DFT results

compound & system & functional & remark & initial-state O 1s binding-energy shift (relative to its element's mean in the defect-free film) [eV] & initial-state O 1s binding-energy shift (relative to the same atom without the defect) [eV] \\
\hline
a-InGaZnO4 (cooling rate 270 K/ps) & O atom (bonded to 2 Ga and 1 Zn; 2.79 Å from the defect) at an O vacancy holding two H (charge +2; as one H on metal and a hydroxyl; the missing O was bonded to 1 In, 1 Ga and 2 Zn; nearest metals Ga at 1.8 Å, In at 2.1 Å, Zn at 2.4 Å, Zn at 2.5 Å and In at 3.5 Å) & DFT (r2SCAN) & not checked against measurements; a learned potential made the glass; without the cell's charged background, about 0.2 eV higher per unit of positive charge; with the core hole its sign may differ & 0.72 & 0.25 \\